Within HSE06, Sc$_{2}$AsTe(11$\bar{2}$0) (P6$_{3}$/mmc, hexagonal) (5.9 Å thick film) is found to have an electronic density of states near the Fermi level (within about 0.4 eV) of 0.423 states/eV per atom.
Sc3Ru4Si (P4/mmm) was studied in AM05, where its electronic density of states near the Fermi level (within about 0.4 eV) equals 0.771 states/eV per atom.
Ba$_{2}$ScPd$_{4}$Sn$_{3}$ (P$\bar{4}$m2, tetragonal) was studied in GAM, where its electronic density of states near the Fermi level (within about 0.4 eV) equals 0.673 states/eV per atom.
Within r²SCAN+rVV10, TiMo3Se7Te (P1) is found to have an electronic density of states near the Fermi level (within about 0.4 eV) of 0.373 states/eV per atom.
Lutetium on the lanthanum site (Lu$_\text{La}$) (8-fold site) in La$_{3}$Pd$_{2}$Sn$_{4}$ (C2/m, monoclinic) (site fraction 1/12) was studied in vdW-DF2, where its electronic density of states near the Fermi level (within about 0.4 eV) equals 0.588 states/eV per atom.
Within vdW-DF2, neutral antisite scandium on the yttrium sublattice (Sc$_\text{Y}$) (site 2 of 4) in Y$_{4}$ScSe$_{7}$ (Cm, monoclinic) (periodic cell with 36 atoms) is found to have an electronic density of states near the Fermi level (within about 0.4 eV) of 0.282 states/eV per atom.
Within PBEsol, a neutral vacancy on the nickel sublattice (V$_\text{Ni}$) in HfNi$_{4}$Si$_{2}$ (P4$_{2}$/mnm, tetragonal) (periodic cell with 28 atoms) is found to have an electronic density of states near the Fermi level (within about 0.4 eV) of 0.745 states/eV per atom.
Within HSE06, vanadium disilicide (P3$_{2}$12, trigonal) is found to have an electronic density of states near the Fermi level (within about 0.4 eV) of 0.319 states/eV per atom.
A neutral Au-on-Zn antisite in Mg2Sc2Au2AgZn (P-4m2) (32-atom cell) was studied in rMS-RPBEl, where its electronic density of states near the Fermi level (within about 0.4 eV) equals 0.501 states/eV per atom.
A neutral vacancy on the niobium sublattice (V$_\text{Nb}$) (site 2 of 3) in TiNb$_{5}$Mo$_{6}$ (Immm, orthorhombic) (periodic cell with 24 atoms) was studied in HSE06, where its electronic density of states near the Fermi level (within about 0.4 eV) equals 0.780 states/eV per atom.
Zr$_{6}$MnSn$_{2}$ (P$\bar{6}$2m, hexagonal) was studied in r2SCAN, where its electronic density of states near the Fermi level (within about 0.4 eV) equals 0.974 states/eV per atom.
A neutral vacancy on the zirconium sublattice (V$_\text{Zr}$) (13-fold site) in MgZr$_{3}$Pt$_{2}$PdIn$_{2}$ (Cm, monoclinic) (periodic cell with 27 atoms) was studied in PBEsol, where its electronic density of states near the Fermi level (within about 0.4 eV) equals 0.604 states/eV per atom.
Within r2SCAN, titanium on the tantalum site (Ti$_\text{Ta}$) in Ta$_{3}$Ir (Pm$\bar{3}$n, cubic) (site fraction 1/24) is found to have an electronic density of states near the Fermi level (within about 0.4 eV) of 0.474 states/eV per atom.
Within MS1, AgFeRh$_{4}$AlGa (I$\bar{4}$m2, tetragonal) is found to have an electronic density of states near the Fermi level (within about 0.4 eV) of 0.491 states/eV per atom, a spin polarization around the Fermi energy of -8.04 % and a maximum local spin moment of 3.331 Bohr magnetons.
A neutral vacancy on the nickel sublattice (V$_\text{Ni}$) (site 5 of 5) in PtPd$_{2}$Ni$_{5}$ (Pmm2, orthorhombic) (periodic cell with 32 atoms) was studied in EV93, where its electronic density of states near the Fermi level (within about 0.4 eV) equals 1.360 states/eV per atom, its spin polarization around the Fermi energy equals -63.49 %, its net magnetic moment of the simulation cell (spin only) equals 18.41 Bohr magnetons and its maximum local spin moment equals 0.852 Bohr magnetons.
Within PBEsol, a neutral La vacancy in La2PdNi3As4 (P-4m2) (30-atom cell) is found to have an electronic density of states near the Fermi level (within about 0.4 eV) of 0.554 states/eV per atom.
N substituting for C (next to 3 Nb and 3 V) in V2NbTa2C5 (R-3m) (1 in 20) was studied in HSE06 (remark: doubtful: the cells may differ in a second way, such as a distortion that only some of them made, so their differences needn't come from the stated change), where its electronic density of states near the Fermi level (within about 0.4 eV) equals 0.259 states/eV per atom.
Within HISS, Pd$_{2}$CuSn (P4/mmm, tetragonal) is found to have an electronic density of states near the Fermi level (within about 0.4 eV) of 0.366 states/eV per atom.
Within OFR2, Sc$_{3}$ZnO (Pm$\bar{3}$m, cubic) is found to have an electronic density of states near the Fermi level (within about 0.4 eV) of 0.461 states/eV per atom.
Sn7GeSi6C2 (Pm) was studied in SG4, where its electronic density of states near the Fermi level (within about 0.4 eV) equals 0.151 states/eV per atom.
Within LDA, Pu$_{2}$Pt (Pnma, orthorhombic) is found to have an electronic density of states near the Fermi level (within about 0.4 eV) of 3.486 states/eV per atom, a spin polarization around the Fermi energy of 78.92 % and a maximum local spin moment of 4.996 Bohr magnetons.
Indium on the silicon site (In$_\text{Si}$) in Nb$_{4}$AlSiC$_{2}$ (P$\bar{6}$m2, hexagonal) (site fraction 1/4) was studied in LDA, where its electronic density of states near the Fermi level (within about 0.4 eV) equals 0.413 states/eV per atom.
Within vdW-DF2, a neutral vacancy on the magnesium sublattice (V$_\text{Mg}$) (7-fold site) in Mg$_{6}$La$_{2}$Si$_{3}$ (P31m, trigonal) (periodic cell with 66 atoms) (remark: doubtful) is found to have an electronic density of states near the Fermi level (within about 0.4 eV) of 0.312 states/eV per atom.
Within HISS, PdAgTl$_{2}$Cl$_{6}$ (Fm$\bar{3}$m, cubic) is found to have an electronic density of states near the Fermi level (within about 0.4 eV) of 0.233 states/eV per atom.